Compound, Space group, Theory, Result
CaNi₂O₃(O₂), #59, r²SCAN+U, one-dimensional r.m.s. amplitude of vibration of calcium atoms at 298 K 0.099 angstrom; one-dimensional r.m.s. amplitude of vibration of nickel atoms at 298 K 0.071 angstrom; one-dimensional r.m.s. amplitude of vibration of oxygen atoms at 298 K 0.089 angstrom
YB₂C₂, #127, r²SCAN, one-dimensional r.m.s. amplitude of vibration of yttrium atoms at 298 K 0.063 angstrom; one-dimensional r.m.s. amplitude of vibration of boron atoms at 298 K 0.065 angstrom; one-dimensional r.m.s. amplitude of vibration of carbon atoms at 298 K 0.064 angstrom
BaMg₄Si₃, #123, r²SCAN, one-dimensional r.m.s. amplitude of vibration of barium atoms at 298 K 0.092 angstrom; one-dimensional r.m.s. amplitude of vibration of magnesium atoms at 298 K 0.097 angstrom; one-dimensional r.m.s. amplitude of vibration of silicon atoms at 298 K 0.086 angstrom
SrO2, C2/c, r²SCAN, one-dimensional r.m.s. amplitude of vibration of strontium atoms at 298 K 0.086 angstrom; one-dimensional r.m.s. amplitude of vibration of oxygen atoms at 298 K 0.103 angstrom
Hf₃ZrO₈, #121, r²SCAN, one-dimensional r.m.s. amplitude of vibration of hafnium atoms at 298 K 0.067 angstrom; one-dimensional r.m.s. amplitude of vibration of zirconium atoms at 298 K 0.066 angstrom; one-dimensional r.m.s. amplitude of vibration of oxygen atoms at 298 K 0.084 angstrom
FeS₂O₆ (iron(II) dithionate), #2, r²SCAN+U, one-dimensional r.m.s. amplitude of vibration of iron atoms at 298 K 0.102 angstrom; one-dimensional r.m.s. amplitude of vibration of sulfur atoms at 298 K 0.106 angstrom; one-dimensional r.m.s. amplitude of vibration of oxygen atoms at 298 K 0.129 angstrom
CaRh2B2, Fddd, r²SCAN, one-dimensional r.m.s. amplitude of vibration of calcium atoms at 298 K 0.098 angstrom; one-dimensional r.m.s. amplitude of vibration of rhodium atoms at 298 K 0.065 angstrom; one-dimensional r.m.s. amplitude of vibration of boron atoms at 298 K 0.085 angstrom
BaZnPF, #129, r²SCAN, one-dimensional r.m.s. amplitude of vibration of barium atoms at 298 K 0.092 angstrom; one-dimensional r.m.s. amplitude of vibration of zinc atoms at 298 K 0.103 angstrom; one-dimensional r.m.s. amplitude of vibration of phosphorus atoms at 298 K 0.090 angstrom; one-dimensional r.m.s. amplitude of vibration of fluorine atoms at 298 K 0.107 angstrom
LaAuSb, P63/mmc, r²SCAN+rVV10, one-dimensional r.m.s. amplitude of vibration of lanthanum atoms at 298 K 0.084 angstrom; one-dimensional r.m.s. amplitude of vibration of gold atoms at 298 K 0.107 angstrom; one-dimensional r.m.s. amplitude of vibration of antimony atoms at 298 K 0.083 angstrom
hexagonal perovskite Ba₅Nb₄O₁₅, -, r²SCAN, one-dimensional r.m.s. amplitude of vibration of barium atoms at 298 K 0.083 angstrom; one-dimensional r.m.s. amplitude of vibration of niobium atoms at 298 K 0.062 angstrom; one-dimensional r.m.s. amplitude of vibration of oxygen atoms at 298 K 0.092 angstrom
EuIrP, #198, r²SCAN, one-dimensional r.m.s. amplitude of vibration of europium atoms at 298 K 0.091 angstrom; one-dimensional r.m.s. amplitude of vibration of iridium atoms at 298 K 0.079 angstrom; one-dimensional r.m.s. amplitude of vibration of phosphorus atoms at 298 K 0.086 angstrom
FeBr₃ (ferric bromide), #148, r²SCAN+U+rVV10, one-dimensional r.m.s. amplitude of vibration of iron atoms at 298 K 0.127 angstrom; one-dimensional r.m.s. amplitude of vibration of bromine atoms at 298 K 0.135 angstrom
Mg₂SiO₄ (magnesium orthosilicate), #164, r²SCAN, one-dimensional r.m.s. amplitude of vibration of magnesium atoms at 298 K 0.075 angstrom; one-dimensional r.m.s. amplitude of vibration of silicon atoms at 298 K 0.060 angstrom; one-dimensional r.m.s. amplitude of vibration of oxygen atoms at 298 K 0.071 angstrom
AgPd₂S₃, #164, r²SCAN, one-dimensional r.m.s. amplitude of vibration of silver atoms at 298 K 0.133 angstrom; one-dimensional r.m.s. amplitude of vibration of palladium atoms at 298 K 0.095 angstrom; one-dimensional r.m.s. amplitude of vibration of sulfur atoms at 298 K 0.106 angstrom
BaSrAs2, P-62m, r²SCAN+rVV10, one-dimensional r.m.s. amplitude of vibration of barium atoms at 298 K 0.101 angstrom; one-dimensional r.m.s. amplitude of vibration of strontium atoms at 298 K 0.102 angstrom; one-dimensional r.m.s. amplitude of vibration of arsenic atoms at 298 K 0.106 angstrom
TbSF, #129, r²SCAN, one-dimensional r.m.s. amplitude of vibration of terbium atoms at 298 K 0.069 angstrom; one-dimensional r.m.s. amplitude of vibration of sulfur atoms at 298 K 0.073 angstrom; one-dimensional r.m.s. amplitude of vibration of fluorine atoms at 298 K 0.087 angstrom
Ru2MnGe, Fm-3m, r²SCAN, one-dimensional r.m.s. amplitude of vibration of ruthenium atoms at 298 K 0.058 angstrom; one-dimensional r.m.s. amplitude of vibration of manganese atoms at 298 K 0.058 angstrom; one-dimensional r.m.s. amplitude of vibration of germanium atoms at 298 K 0.062 angstrom
langasite-type Ba₃Co₃(TeO₆)(PO₄)₂, -, r²SCAN+U, one-dimensional r.m.s. amplitude of vibration of barium atoms at 298 K 0.095 angstrom; one-dimensional r.m.s. amplitude of vibration of cobalt atoms at 298 K 0.092 angstrom; one-dimensional r.m.s. amplitude of vibration of phosphorus atoms at 298 K 0.081 angstrom; one-dimensional r.m.s. amplitude of vibration of tellurium atoms at 298 K 0.083 angstrom; one-dimensional r.m.s. amplitude of vibration of oxygen atoms at 298 K 0.115 angstrom
In₃AlP₄, #215, r²SCAN, one-dimensional r.m.s. amplitude of vibration of indium atoms at 298 K 0.096 angstrom; one-dimensional r.m.s. amplitude of vibration of aluminum atoms at 298 K 0.091 angstrom; one-dimensional r.m.s. amplitude of vibration of phosphorus atoms at 298 K 0.089 angstrom
LaBiO₄, #15, r²SCAN, one-dimensional r.m.s. amplitude of vibration of lanthanum atoms at 298 K 0.071 angstrom; one-dimensional r.m.s. amplitude of vibration of bismuth atoms at 298 K 0.066 angstrom; one-dimensional r.m.s. amplitude of vibration of oxygen atoms at 298 K 0.089 angstrom
CuAlBr₄ (copper(I) tetrabromoaluminate), #112, r²SCAN+rVV10, one-dimensional r.m.s. amplitude of vibration of copper atoms at 298 K 0.182 angstrom; one-dimensional r.m.s. amplitude of vibration of aluminum atoms at 298 K 0.139 angstrom; one-dimensional r.m.s. amplitude of vibration of bromine atoms at 298 K 0.161 angstrom
Na₂Cu(OH)₄ (sodium tetrahydroxocuprate(II)), #33, r²SCAN, one-dimensional r.m.s. amplitude of vibration of sodium atoms at 298 K 0.120 angstrom; one-dimensional r.m.s. amplitude of vibration of copper atoms at 298 K 0.097 angstrom; one-dimensional r.m.s. amplitude of vibration of oxygen atoms at 298 K 0.117 angstrom; one-dimensional r.m.s. amplitude of vibration of hydrogen atoms at 298 K 0.173 angstrom
K₂Be(C₂O₄)₂ (potassium beryllium oxalate), #62, r²SCAN, one-dimensional r.m.s. amplitude of vibration of potassium atoms at 298 K 0.140 angstrom; one-dimensional r.m.s. amplitude of vibration of beryllium atoms at 298 K 0.124 angstrom; one-dimensional r.m.s. amplitude of vibration of carbon atoms at 298 K 0.125 angstrom; one-dimensional r.m.s. amplitude of vibration of oxygen atoms at 298 K 0.146 angstrom
CsHoCdTe₃, #63, r²SCAN+rVV10, one-dimensional r.m.s. amplitude of vibration of cesium atoms at 298 K 0.160 angstrom; one-dimensional r.m.s. amplitude of vibration of holmium atoms at 298 K 0.115 angstrom; one-dimensional r.m.s. amplitude of vibration of cadmium atoms at 298 K 0.133 angstrom; one-dimensional r.m.s. amplitude of vibration of tellurium atoms at 298 K 0.118 angstrom